When Ac2Ta2O7Cl2 (C2/m, #12) is calculated with DFT-r2SCAN, the electron effective mass mn* (density of states) is 4.1 m0, the Nc at 300 K is 2.1e+20 cm⁻³, the energy separation between the two lowest conduction bands is 0.50 eV, the hole effective mass is 3.1 m0, the density of states effective mass of holes is 8.3 m0 and the Nv at 300 K is 6e+20 cm⁻³.

We ran r²SCAN+rVV10 on LaScTe3 (Pnma, #62) and found that its EFG tensor eigenvalue Vzz for La is -7.66 ×10²¹ V/m², its EFG asymmetry parameter η at the La site is 0.10, its magnitude of CQ(La) is 38.2 MHz, its highest La NQR frequency is 8.17 MHz, its EFG tensor eigenvalue Vzz for Sc is 1.41 ×10²¹ V/m² and its EFG asymmetry parameter η at the Sc site is 0.25.

When Cs3Sr2CeSe6 (C2/m) is calculated with DFT-HSE06, the magnitude of the largest Se magnetic moment within atomic spheres is 0.13 μB.

We ran DFT-r2SCAN on KH2PO4 (P-1) and found that its minimum hydrogen–oxygen bond distance d_min is 1.00 Å, its minimum phosphorus–oxygen bond distance d_min is 1.50 Å and its minimum potassium–oxygen bond distance d_min is 2.67 Å.

When Ga2SiO4F2 (Pnma, #62) is calculated with DFT-r2SCAN, the E(VB) − E(VB−1) is 0.00 eV.

When ordered Sr0.5Ca0.5SnBr4 (P2/m, #10) is calculated with r²SCAN with spin–orbit coupling, the valence-band spin splitting is 0.00 meV, the valence-band spin-splitting strength αv is 0.00 eV Å, the conduction-electron spin splitting is 0.00 meV and the conduction-band spin-splitting coefficient α is 0.00 eV Å.

When BaZrSiO5 (C2/c, #15) is calculated with DFT-HSE06, the calculated smallest direct band-gap energy Eg,dir is 5.85 eV and the calculated electronic band gap Eg with SOC included is 5.64 eV.

We ran DFT-r2SCAN on Zr4Ru2In5 (P2/m) and found that its reflectivity at 450 nm is 50 %, its reflectivity at 550 nm is 54 %, its reflectivity at 633 nm is 55 % and its reflectivity at 650 nm is 56 %.

When Y6RhBi2 (P-62m, #189) is calculated with r²SCAN+rVV10, the EFG tensor eigenvalue Vzz for Rh is 11.4 ×10²¹ V/m², the EFG asymmetry parameter η at the Rh site is 0.00, the EFG tensor eigenvalue Vzz for Bi is -6.72 ×10²¹ V/m², the EFG asymmetry parameter η at the Bi site is 0.00, the magnitude of CQ(Bi) is 68.6 MHz and the highest Bi NQR frequency is 11.4 MHz.

We ran DFT-r2SCAN on LaYCo2Ge2C (Cm, #8) and found that its mean Bader atomic volume of lanthanum is 20.7 Å³, its mean Bader atomic volume of yttrium is 15.6 Å³, its mean Bader atomic volume of cobalt is 13.7 Å³, its mean Bader atomic volume of germanium is 21.9 Å³ and its mean Bader atomic volume of carbon is 13.2 Å³.

When La3Zn2Ga4 (C2/m, #12) is calculated with DFT-r2SCAN, the reflectivity at 450 nm is 47 %, the reflectivity at 550 nm is 46 %, the reflectivity at 633 nm is 46 % and the reflectivity at 650 nm is 45 %.

We ran r²SCAN+rVV10 on Cs2B12Br12 (R-3, #148) and found that its band gap pressure coefficient is -63.6 meV/GPa, its calculated band gap volume deformation potential is 0.64 eV, its calculated rate of change of the minimum vertical gap with the natural logarithm of volume is 0.50 eV and its K is 10.1 GPa.

When Ni5Pt2GaSi2 (P4/mbm) is calculated with DFT-r2SCAN, the minimum nickel–silicon bond distance d_min is 2.31 Å, the minimum platinum–silicon bond distance d_min is 2.38 Å and the minimum nickel–gallium bond distance d_min is 2.51 Å.

When zeta′-Au5Sn is calculated with DFT-r2SCAN, the product of resistivity and electron mean free path along the least favourable axis is 15.5 ×10⁻¹⁶ Ω m².

We ran DFT-r2SCAN on ScIrGa4 (Cmcm) and found that its D(EF) is 0.31 per eV per atom.

When In4BiTe2 (C2/m) is calculated with r²SCAN+rVV10, the ε2^inter(0.5 eV) is 51, the ε2^inter(0.75 eV) is 38, the ε2^inter(1 eV) is 27, the ε2^inter(1.25 eV) is 23, the ε2^inter(1.5 eV) is 19 and the ε2^inter(2 eV) is 15.

When RbYP2O7 (P21/c, #14) is calculated with DFT-r2SCAN, the occupation n_2p per O atom is 5.0 and the oxygen 2p band centre (filled states only, valence band top at zero) is -2.51 eV.

We ran DFT-r2SCAN on LaVAs3 (Pbcm, #57) and found that its La 5d projected DOS at the Fermi level (states/eV per La atom) is 0.20, its La 4f projected DOS at the Fermi level (states/eV per La atom) is 0.069, its V 3d projected DOS at the Fermi level (states/eV per V atom) is 0.82, its As 4s projected DOS at the Fermi level (states/eV per As atom) is 0.020 and its As 4p projected DOS at the Fermi level (states/eV per As atom) is 0.20.

When C12H14N2O (P-1, #2) is calculated with DFT-HSE06, the calculated smallest direct band-gap energy Eg,dir is 2.23 eV and the calculated electronic band gap Eg with SOC included is 2.20 eV.

We ran DFT-r2SCAN on Y3HfAs4 (Cmmm, #65) and found that its formation energy is -1.6 eV atom⁻¹.

When ordered Ba0.8Ca0.2Se (R-3m, #166) is calculated with r²SCAN+rVV10 shifted to the HSE06 gap, the n∞ is 2.21, the ε∞ is 4.87, the refractive index at 589 nm is 2.34, the optical birefringence (λ → ∞) is 0.007, the 589 nm birefringence is 0.010 and the Abbe value is 11.

We ran r²SCAN shifted to the HSE06 gap on cubic K2SiF6 (Fm-3m) and found that its energy at which direct absorption first reaches 10 per micrometre is 10.98 eV, its direct absorption coefficient at 589 nm is 0.00 per μm and its ideal solar cell efficiency η (thickness L = 0.5 μm, direct absorption) is 0.0 %.

When NiCrTe4 (P2/m, #10) is calculated with r²SCAN+rVV10, the Fermi-level density of states g(EF) in the presence of SOC is 0.30 per eV per atom.

We ran DFT-r2SCAN on NaZnAsO4 (P63, #173) and found that its occupation n_2p per O atom is 5.1 and its oxygen 2p band centre (filled states only, valence band top at zero) is -2.16 eV.